Simulation summary

With PBEsol, we obtain for hexagonal MoNiAs (#189) a minimum optical phonon frequency ω_min at the Γ point (imaginary modes negative) of 140.0 1/cm, an ab-plane electron-phonon resistivity at room temperature of 82.58 μΩ-cm, a phonon contribution to the c-axis resistivity at room temperature of 91.41 μΩ-cm, an electron-phonon coupling strength λ of 0.620 and an electronic MFP λe (T = 300 K) of 2.707 nm.